- orthorhombic ScAgSnS3 (space group Cmcm): r2SCAN electron effective mass 0.41 electron masses
- monoclinic Li2Al2SeTe3 (space group C2): TASK electron effective mass 0.39 electron masses
- monoclinic LiCrBr4 (space group P2/m): vdW-DF-C09 electron effective mass 0.98 electron masses
- orthorhombic LaGaSe2 (space group Pmc2_1): MS0 electron effective mass 0.48 electron masses
- tetragonal ordered ZnS0.25Te0.75 (space group I-42m): PBEsol+D3 electron effective mass 0.10 electron masses
- trigonal MgCdZnSe3 (space group P3m1): TASK electron effective mass 0.19 electron masses
- orthorhombic Sr6SiGeO2 (space group Pmn2_1): r2SCAN electron effective mass 0.19 electron masses
- BaBi2O4 (space group R-3m), sheet, 2 layers: rVV10 electron effective mass 2.51 electron masses
- hexagonal BaAl2Ga2O7 (space group P6_3/m): r2SCAN electron effective mass 0.38 electron masses
- tetragonal SnHg3S4 (space group I-42m): optB88-vdW electron effective mass 0.30 electron masses
- MgLi2SiSeS3 (space group Cm): HSE06 electron effective mass 0.46 electron masses
- monoclinic Rb2SrSn2Se4 (space group C2/m): rev-vdW-DF2 electron effective mass 0.30 electron masses
- Mg3CdHgSeTe4 (space group P1): GLLB-SC electron effective mass 0.19 electron masses
- CdI2-type calcium iodide, freestanding sheet, 2 monolayers: r2SCAN+D3(BJ) electron effective mass 0.59 electron masses
- Al2SiS (space group I-42d): WC electron effective mass 0.33 electron masses
- monoclinic Cs4Li4SeS3 (space group Cm): PBEsol (remark: doubtful: it relaxed to a cell whose proportions differ from the given one's by over 8%) electron effective mass 0.35 electron masses
- orthorhombic ordered SnTe0.75S0.25 (space group Cmc2_1): rev-vdW-DF2 electron effective mass 0.18 electron masses
- GeBi2S4 (space group R-3m), sheet, 1 layer: HLE17 electron effective mass 0.20 electron masses
- monoclinic Al4S4TeSe (space group Cm): r2SCAN+D3(BJ) electron effective mass 0.69 electron masses
- rhombohedral InGaSSe2 (space group R3m): PBEsol+D3(BJ) electron effective mass 0.10 electron masses
- Ga3Al2PAs4 (space group Cm): TM (remark: doubtful) electron effective mass 0.35 electron masses
- trigonal GeBiTe3 (space group P-31m): r2SCAN+D3(BJ) (remark: doubtful) electron effective mass 0.19 electron masses
- orthorhombic Ag2SnTiS4 (space group Pmn2_1): LDA (remark: doubtful) electron effective mass 1.07 electron masses
- monoclinic WMoS3Te (space group Pm), freestanding sheet, 2 monolayers: rev-vdW-DF2 electron effective mass 0.63 electron masses